Computed values

In4GaAlAs6 (C222), Sn substituting for In (site 1 of 2), 1 in 8
functional: DFT-HSE06
remark: doubtful: it includes the strain energy of another functional's geometry
ΔE_sub: 1.3 eV

In8Te4Se3S (P3m1)
functional: rVV10
cell length a: 4.260 angstrom
lattice parameter c: 33.88 angstrom

Ga₃AlPSb₃ (P3m1, trigonal), (112̄0)-oriented surface, 4.2 Å film
functional: DFT (LDA)
remark: doubtful: it includes the strain energy of another functional's geometry
γ_surf: 0.6 J m⁻²

BaYPt₂ (P4/mmm, tetragonal), (110)-oriented surface, 10.1 Å film
functional: DFT-PBEsol
γ_surf: 0.8 J m⁻²

pyrite-type palladium diselenide, vanadium substituting for Pd, 1 in 8
functional: DFT (LDA)
remark: doubtful: it includes the strain energy of another functional's geometry
ΔE_sub: -1.1 eV

Zr₈ZnCd₃O₂ (P1, triclinic)
functional: r2SCAN+D3(BJ)-ATM
density of states within about 0.4 eV of the Fermi energy: 0.747 states/eV per atom

MgZn₂Al₂ (I4/mmm, tetragonal), (100)-oriented surface, 11.6 Å film
functional: optB86b-vdW
remark: doubtful: it includes the strain energy of another functional's geometry
γ_surf: 1.2 J m⁻²

Cd₂HgZn₃S₆ (P3m1, trigonal), Sb substituting for S (Sb(S)) (next to 1 Hg and 3 Zn), 1 in 18
functional: DFT-HSE06
remark: doubtful: the k-mesh, or the interpolation on it, may be too coarse
computed largest energy gap near the Fermi level: 1.490 eV

HfTa₂NbC₄ (R3m, rhombohedral)
functional: DFT-HSE06
density of states within about 0.2 eV of the Fermi energy: 0.240 states/eV per atom

Cd₄HgS₃Te₂ (Cm, monoclinic), (010)-oriented surface, 8.6 Å film
functional: HISS
remark: doubtful: it includes the strain energy of another functional's geometry
γ_surf: 0.3 J m⁻²

Mg₄LaZn₈ (C2/m, monoclinic)
functional: vdW-DF
density of states within about 0.4 eV of the Fermi energy: 0.300 states/eV per atom

W₂RuIr₄Cu (P3m1, trigonal), (112̄0)-oriented surface, 4.1 Å film
functional: r2SCAN+SOC
work function φ: 4.7 eV

Zr₅Ge₃N (P6₃/mcm, hexagonal), P substituting for N (P(N)), 1 in 4
functional: DFT-PBEsol
density of states within about 0.4 eV of the Fermi energy: 0.451 states/eV per atom

thallium fluoride (TlF) (Pbcm, orthorhombic), freestanding sheet, 1 layer
functional: HSE06@PBE
computed minimum direct band gap: 4.561 eV

Fe4Pt4Ni (I4/mmm), (100) surface, 12.1 Å film
functional: DFT-PBEsol
γ_surf: 2.5 J m⁻²

Au3Ag8, (100) film, about 9 Å thick ({510} on the underlying cubic axes)
functional: DFT-PBEsol
density of states within about 0.2 eV of the Fermi energy: 0.292 states/eV per atom

Pb₅SSe₂Te₂ (Imm2, orthorhombic), (100)-oriented surface, 8.8 Å film
functional: DFT (LDA)
IP: 4.6 eV

SrAl₂Te₄ (I422, tetragonal)
functional: r2SCAN+rVV10
computed largest energy gap near the Fermi level: 1.894 eV
computed gap between the highest occupied and lowest unoccupied levels: 1.894 eV

BaIn₂Te₄ (I422, tetragonal), (100)-oriented surface, 12.7 Å film
functional: DFT-HSE06
electron affinity χ: 3.9 eV

Hf₄C₂SiGe (P6̄m2, hexagonal), (112̄0)-oriented surface, 8.1 Å film
functional: DFT-HSE06
density of states within about 0.2 eV of the Fermi energy: 0.370 states/eV per atom

ZrSnPtS₆ (Cm, monoclinic)
functional: optB88-vdW
hole conductivity effective mass (directional harmonic mean): 0.844 mₑ

Pd₄Ag (R3̄m, rhombohedral), neutral vacant Pd site (Va(Pd)) (next to 3 Ag and 9 Pd), 35-atom cell, Pd-rich
functional: PET-MAD-S 1.6 (machine-learned potential)
E_f: 1.5 eV

Zn₅In₂S₈ (I4̄m2, tetragonal)
functional: r2SCAN+D3(BJ)
computed largest energy gap near the Fermi level: 2.075 eV
computed gap between the highest occupied and lowest unoccupied levels: 2.075 eV
measured: Zn5In2S8 (hexagonal): band gap 2.84 eV

Nb₆Mo (C2/m, monoclinic), (100)-oriented surface, 10.2 Å film
functional: DFT-HSE06
work function φ: 3.9 eV

Sc₆As₅Se (C2/m, monoclinic), (010)-oriented surface, 17.2 Å film
functional: r2SCAN+rVV10+SOC
density of states within about 0.2 eV of the Fermi energy: 0.274 states/eV per atom

Zn₃Al (P4/mmm, tetragonal), (110)-oriented surface, 7.8 Å film
functional: r2SCAN+D3(BJ)
density of states within about 0.2 eV of the Fermi energy: 0.378 states/eV per atom

NaInSi₂O₆ (C2/c, monoclinic), (001)-oriented surface, 5.1 Å film
functional: DFT-PBEsol
IP: 6.0 eV

KBi₂SbO₆ (R3, rhombohedral)
functional: DFT-r2SCAN
cell length a: 5.966 angstrom
lattice parameter c: 15.32 angstrom

In₂AlAs₃ (C2, monoclinic), (100)-oriented surface, 6.3 Å film
functional: BLYP
electron affinity χ: 4.2 eV

Fe₄CoPtNi₂ (Pmm2, orthorhombic), Cu substituting for Fe (Cu(Fe)) (next to 4 Co, 4 Fe, 2 Ni and 2 Pt), 1 in 16
functional: MACE-MPA-0 (machine-learned potential)
remark: doubtful: it relaxed to a cell whose proportions differ from the given one's by over 8%
ΔE_sub: 0.2 eV

YPtP (P-6m2)
functional: DFT-PBEsol
V/N: 19 Å^3/atom

Ti₃Pd₂ (P4/mmm, tetragonal), (110)-oriented surface, 6.0 Å film
functional: MACE-MPA-0 (machine-learned potential)
γ_surf: 1.7 J m⁻²